Simulation summary

HSE06 run on ZnO, missing O atom next to a N-on-O substitution, in its lowest form at each charge (remark: its two charges lie on unlike sites or axes; not checked against measurements) finished: transition level ε(1+/1-) measured from the VBM = 2.19 eV, dε(+1/-1)/dP, referenced to the VBM = -59 meV/GPa, shift per unit pressure of the (+1/-1) trap depth measured from the conduction band edge, EC − ET = 75 meV/GPa
dielectric-dependent range-separated hybrid r²SCAN run on vacancy of Se beside a vacancy of Se in free-standing monolayer PdSe2 (pentagonal) (remark: such values missed their lab check) finished: transition level ε(1-/2-) measured from the VBM = 2.86 eV, transition level ε(1-/2-) measured down from the CBM = -0.06 eV, charge-state transition energy E(-1/-2) on the absolute vacuum scale = -3.44 eV